Computed values

We ran r²SCAN+rVV10 with HSE06 band edges on Zn on Ge's site in α-GeSe (space group Pnma) (with the pure elements as reservoirs) (remark: not checked against measurements) and found that its formation energy with Fermi level in mid gap is -0.41 eV and its most stable charge with Fermi level in mid gap is 0.00 e.
We ran rev-vdW-DF2 with HSE06 band edges on Ge<sub>Ba</sub> in rhombohedral BaTiO<sub>3</sub> (space group R3m) (μ<sub>i</sub> = μ<sub>i</sub>(pure element) for every species) (remark: not checked against measurements) and found that its formation energy with Fermi level in mid gap is 4.94 eV and its most stable charge with Fermi level in mid gap is 0.00 e.
We ran rev-vdW-DF2 with HSE06 band edges on Cr on Si's site in alpha-quartz SiO2 (space group P3221) (with the pure elements as reservoirs) (remark: not checked against measurements) and found that its formation energy with Fermi level in mid gap is 3.70 eV and its most stable charge with Fermi level in mid gap is 0.00 e.
We ran HSE06 on Hf on In's site in wurtzite InN (space group P63mc) (with the pure elements as reservoirs) (remark: an unsure finite-size correction; a hybrid suits this metal reservoir poorly; not checked against measurements) and found that its formation energy with Fermi level in mid gap is -5.11 eV, its most stable charge with Fermi level in mid gap is 1 e and its formation energy with Fermi level at valence band top (charge +1) is -5.45 eV.
When Al<sub>i</sub> in anosovite-type Ta<sub>3</sub>N<sub>5</sub> (μ<sub>i</sub> = μ<sub>i</sub>(pure element) for every species) is calculated with r²SCAN with HSE06 band edges (remark: a lower state may be missing; not checked against measurements), the formation energy with Fermi level in mid gap is -1.78 eV and the most stable charge with Fermi level in mid gap is 3 e.
We ran HSE06 on C<sub>i</sub> in zircon-type HfSiO<sub>4</sub> (μ<sub>i</sub> = μ<sub>i</sub>(pure element) for every species) (remark: a lower state may be missing; not checked against measurements) and found that its formation energy with Fermi level in mid gap is 7.06 eV, its most stable charge with Fermi level in mid gap is 0.00 e, its formation energy with Fermi level at valence band top (charge +4) is -6.23 eV, its formation energy with Fermi level at valence band top (charge +2) is 0.03 eV, its formation energy with Fermi level at valence band top (charge 0) is 7.06 eV and its formation energy with Fermi level at valence band top (charge -1) is 11.27 eV.
We ran rev-vdW-DF2 with HSE06 band edges on Sb<sub>Al</sub> in YAG (Y<sub>3</sub>Al<sub>5</sub>O<sub>12</sub>) (Wyckoff 16a site with 6 O neighbours, mean distance 1.92 Å, chemical potentials set to the elemental phases) (remark: not checked against measurements) and found that its formation energy with Fermi level in mid gap is 5.80 eV and its most stable charge with Fermi level in mid gap is 2 e.
We ran r²SCAN with HSE06 band edges on Cu<sub>Si</sub> in ordered Ge<sub>0.25</sub>Si<sub>0.75</sub> (space group P-4m2) (ordered alloy, Wyckoff position 2g with 2 Si and 2 Ge neighbors at an average distance of 2.38 Å, chemical potentials of the pure elements) (remark: not checked against measurements) and found that its formation energy with Fermi level in mid gap is 2.29 eV and its most stable charge with Fermi level in mid gap is -1 e.
When Ir<sub>Si</sub> in Si (μ<sub>i</sub> = μ<sub>i</sub>(pure element) for every species) is calculated with rev-vdW-DF2 with HSE06 band edges (remark: not checked against measurements), the formation energy with Fermi level in mid gap is 0.62 eV and the most stable charge with Fermi level in mid gap is 1 e.
We ran r²SCAN with HSE06 band edges on As<sub>Hf</sub> in ordered Hf<sub>0.5</sub>Zr<sub>0.5</sub>O<sub>2</sub> (space group Cmmm) (μ<sub>i</sub> = μ<sub>i</sub>(pure element) for every species) (remark: not checked against measurements) and found that its formation energy with Fermi level in mid gap is 8.61 eV and its most stable charge with Fermi level in mid gap is 1 e.
We ran r²SCAN with HSE06 band edges on P on Zr's site in ZrO2 (space group P42/nmc) (with the pure elements as reservoirs) (remark: not checked against measurements) and found that its formation energy with Fermi level in mid gap is 4.78 eV and its most stable charge with Fermi level in mid gap is 1 e.
We ran r²SCAN with HSE06 band edges on Mg<sub>Ga</sub> in GaP (μ<sub>i</sub> = μ<sub>i</sub>(pure element) for every species) (remark: not checked against measurements) and found that its formation energy with Fermi level in mid gap is 0.07 eV and its most stable charge with Fermi level in mid gap is -1 e.
When Ca<sub>Mg</sub> in MgO (μ<sub>i</sub> = μ<sub>i</sub>(pure element) for every species) is calculated with r²SCAN with HSE06 band edges (remark: not checked against measurements), the formation energy with Fermi level in mid gap is 0.63 eV and the most stable charge with Fermi level in mid gap is 0.00 e.
When Hf<sub>Ti</sub> in tetragonal perovskite PbTiO<sub>3</sub> (μ<sub>i</sub> = μ<sub>i</sub>(pure element) for every species) is calculated with HSE06 (remark: a hybrid suits this metal reservoir poorly; not checked against measurements), the formation energy with Fermi level in mid gap is -0.70 eV, the most stable charge with Fermi level in mid gap is 0.00 e and the formation energy with Fermi level at valence band top (charge 0) is -0.70 eV.
We ran r²SCAN+rVV10 with HSE06 band edges on Li<sub>Mo</sub> in 2H-MoS<sub>2</sub> (space group P6<sub>3</sub>/mmc) (μ<sub>i</sub> = μ<sub>i</sub>(pure element) for every species) (remark: not checked against measurements) and found that its formation energy with Fermi level in mid gap is 4.13 eV and its most stable charge with Fermi level in mid gap is -1 e.
We ran rev-vdW-DF2 with HSE06 band edges on N<sub>i</sub> in alpha-SnO (μ<sub>i</sub> = μ<sub>i</sub>(pure element) for every species) (remark: an unsure finite-size correction; a lower state may be missing; not checked against measurements) and found that its formation energy with Fermi level in mid gap is 2.00 eV and its most stable charge with Fermi level in mid gap is -1 e.
We ran r²SCAN with HSE06 band edges on Er<sub>Hf</sub> in ferroelectric orthorhombic HfO<sub>2</sub> (μ<sub>i</sub> = μ<sub>i</sub>(pure element) for every species) (remark: the guest's 4f shell is frozen; not checked against measurements) and found that its formation energy with Fermi level in mid gap is 0.59 eV and its most stable charge with Fermi level in mid gap is -1 e.
We ran HSE06 on P<sub>Se</sub> in GeAsSe (space group Pnna) (μ<sub>i</sub> = μ<sub>i</sub>(pure element) for every species) (remark: not checked against measurements) and found that its formation energy with Fermi level in mid gap is 1.60 eV, its most stable charge with Fermi level in mid gap is -1 e, its formation energy with Fermi level at valence band top (charge +1) is 0.79 eV, its formation energy with Fermi level at valence band top (charge 0) is 1.62 eV and its formation energy with Fermi level at valence band top (charge -1) is 2.76 eV.
We ran HSE06 on Al<sub>i</sub> in 2H-WS<sub>2</sub> (μ<sub>i</sub> = μ<sub>i</sub>(pure element) for every species) (remark: a lower state may be missing; not checked against measurements) and found that its formation energy with Fermi level in mid gap is 2.34 eV, its most stable charge with Fermi level in mid gap is 1 e, its formation energy with Fermi level at valence band top (charge +3) is 1.16 eV, its formation energy with Fermi level at valence band top (charge +2) is 1.18 eV and its formation energy with Fermi level at valence band top (charge +1) is 1.55 eV.
We ran HSE06 on Sb<sub>B</sub> in zincblende BN (μ<sub>i</sub> = μ<sub>i</sub>(pure element) for every species) (remark: not checked against measurements) and found that its formation energy with Fermi level in mid gap is 13.76 eV, its most stable charge with Fermi level in mid gap is 2 e, its formation energy with Fermi level at valence band top (charge +2) is 7.97 eV, its formation energy with Fermi level at valence band top (charge +1) is 11.89 eV and its formation energy with Fermi level at valence band top (charge 0) is 16.54 eV.
When Ir<sub>C</sub> in diamond (C) (μ<sub>i</sub> = μ<sub>i</sub>(pure element) for every species) is calculated with rev-vdW-DF2 with HSE06 band edges (remark: not converged with the cell's size; not checked against measurements), the formation energy with Fermi level in mid gap is 11.21 eV and the most stable charge with Fermi level in mid gap is 1 e.
When As<sub>B</sub> in zincblende BP (μ<sub>i</sub> = μ<sub>i</sub>(pure element) for every species) is calculated with r²SCAN with HSE06 band edges (remark: not converged with the cell's size; not checked against measurements), the formation energy with Fermi level in mid gap is 4.40 eV and the most stable charge with Fermi level in mid gap is 1 e.
When Cu<sub>i</sub> in wurtzite CdS (space group P6<sub>3</sub>mc) (μ<sub>i</sub> = μ<sub>i</sub>(pure element) for every species) is calculated with HSE06 (remark: a lower state may be missing; not checked against measurements), the formation energy with Fermi level in mid gap is 0.46 eV, the most stable charge with Fermi level in mid gap is 1 e and the formation energy with Fermi level at valence band top (charge +1) is -0.65 eV.
When O<sub>Se</sub> in cristobalite-like GeSe<sub>2</sub> (space group I-42d) (μ<sub>i</sub> = μ<sub>i</sub>(pure element) for every species) is calculated with rev-vdW-DF2 with HSE06 band edges (remark: not checked against measurements), the formation energy with Fermi level in mid gap is -1.63 eV and the most stable charge with Fermi level in mid gap is 0.00 e.
When W<sub>C</sub> in 4H-SiC (Wyckoff 2b, 4 × Si at ⟨d⟩ = 1.88 Å, all Δμ = 0 relative to the elements) is calculated with HSE06 (remark: a hybrid suits this metal reservoir poorly; not checked against measurements), the formation energy with Fermi level in mid gap is 9.02 eV, the most stable charge with Fermi level in mid gap is 1 e, the formation energy with Fermi level at valence band top (charge +3) is 5.58 eV, the formation energy with Fermi level at valence band top (charge +2) is 6.20 eV, the formation energy with Fermi level at valence band top (charge +1) is 7.45 eV and the formation energy with Fermi level at valence band top (charge 0) is 9.20 eV.
We ran HSE06 on Ir<sub>Ga</sub> in ZnInGaO<sub>4</sub> (space group R3m) (μ<sub>i</sub> = μ<sub>i</sub>(pure element) for every species) (remark: a hybrid suits this metal reservoir poorly; not checked against measurements) and found that its formation energy with Fermi level in mid gap is 5.34 eV, its most stable charge with Fermi level in mid gap is 1 e, its formation energy with Fermi level at valence band top (charge +3) is 3.02 eV, its formation energy with Fermi level at valence band top (charge +2) is 3.04 eV, its formation energy with Fermi level at valence band top (charge +1) is 3.82 eV and its formation energy with Fermi level at valence band top (charge 0) is 5.63 eV.
We ran HSE06 on Mn<sub>In</sub> in bixbyite In<sub>2</sub>O<sub>3</sub> (24d Wyckoff site, 6-fold oxygen coordination, average distance 2.19 Å, chemical potentials equal to those of the pure elements) (remark: a lower state may be missing; a hybrid suits this metal reservoir poorly; not checked against measurements) and found that its formation energy with Fermi level in mid gap is -0.92 eV, its most stable charge with Fermi level in mid gap is 1 e, its formation energy with Fermi level at valence band top (charge +1) is -2.23 eV and its formation energy with Fermi level at valence band top (charge 0) is -0.71 eV.
When Sb<sub>Ga</sub> in beta-Ga<sub>2</sub>O<sub>3</sub> (space group C2/m) (4i site, CN = 6 (O), d<sub>avg</sub> = 2.00 Å, each μ equal to that of the pure element) is calculated with HSE06 (remark: not checked against measurements), the formation energy with Fermi level in mid gap is 1.15 eV, the most stable charge with Fermi level in mid gap is 2 e, the formation energy with Fermi level at valence band top (charge +2) is -3.08 eV and the formation energy with Fermi level at valence band top (charge 0) is 4.03 eV.
When Mn<sub>i</sub> in Si<sub>2</sub>ON<sub>2</sub> (space group Cmc2<sub>1</sub>) (μ<sub>i</sub> = μ<sub>i</sub>(pure element) for every species) is calculated with rev-vdW-DF2 with HSE06 band edges (remark: a lower state may be missing; not checked against measurements), the formation energy with Fermi level in mid gap is 3.21 eV and the most stable charge with Fermi level in mid gap is 1 e.
When In<sub>Ge</sub> in rhombohedral GeTe (μ<sub>i</sub> = μ<sub>i</sub>(pure element) for every species) is calculated with r²SCAN+rVV10 with HSE06 band edges (remark: not checked against measurements), the formation energy with Fermi level in mid gap is -0.46 eV and the most stable charge with Fermi level in mid gap is -1 e.
We ran rev-vdW-DF2 with HSE06 band edges on Y<sub>Si</sub> in alpha-Si<sub>3</sub>N<sub>4</sub> (substitutional on Wyckoff site 6c, surrounded by 4 nitrogen atoms at a mean 1.74 Å, atoms taken from and returned to the pure elements) (remark: not converged with the cell's size; not checked against measurements) and found that its formation energy with Fermi level in mid gap is 1.48 eV and its most stable charge with Fermi level in mid gap is -1 e.
When Ar<sub>i</sub> in B-Ta<sub>2</sub>O<sub>5</sub> (μ<sub>i</sub> = μ<sub>i</sub>(pure element) for every species) is calculated with HSE06 (remark: a lower state may be missing; not checked against measurements), the formation energy with Fermi level in mid gap is 5.10 eV, the most stable charge with Fermi level in mid gap is 0.00 e and the formation energy with Fermi level at valence band top (charge 0) is 5.10 eV.